Simulation summary

Task: estimate the r2SCAN meta-GGA result for Y2Cu3Ga6 (P-62m, hexagonal).
Answer: real part of the dielectric constant at a wavelength of 633 nm 0.42 and Im(ε) at 633 nm 20

Q: What does r2SCAN meta-GGA give for BaCaZnF6 (Imma, orthorhombic)?
A: The bulk modulus is 75 GPa.

Task: estimate the r2SCAN meta-GGA result for Sc4MgRh2Cu (R-3m, rhombohedral).
Answer: G-modulus 28.5 GPa, Young modulus 78.3 GPa, Poisson's ratio σ 0.37, crystallographic density Dx 5.51 g/cm3, bulk modulus B 104 GPa and universal anisotropy 0.23

Task: estimate the r2SCAN meta-GGA result for Sc4RhPt3 (P4/mmm, tetragonal).
Answer: average volume per atom 17.4 Å3/atom

Q: What does r2SCAN meta-GGA give for TiMnGe (P-62m, hexagonal)?
A: The net magnetization is 0.86 μB per atom.

Q: What does r²SCAN shifted to the HSE06 gap give for Cm5Ru2O12 (C2/m)?
A: The n∞ is 2.53, the electronic part of the relative permittivity (εel) is 6.38, the refractive index at a wavelength of 589 nm is 3.40, the optical birefringence (λ → ∞) is 0.252, the birefringence at 589 nm is 1.073 and the E_onset (direct absorption, α = 1/μm) is 1.81 eV.

Q: What does r2SCAN meta-GGA give for V2MoZn (Cmmm, orthorhombic)?
A: The net magnetization is 0.00 μB per atom.

Task: estimate the r2SCAN meta-GGA result for ScMnFe4 (F-43m, cubic).
Answer: bare Drude plasma energy 3.51 eV, lowest plasmon energy ħω_pl 9.19 eV, plasmonic quality factor −ε1/ε2 at 633 nm 0.10, solar-weighted absorptance of an optically thick sample 41 %, T_lum (film thickness 10 nm) 23 % and average interband ε₂ between 800 and 2500 nm 39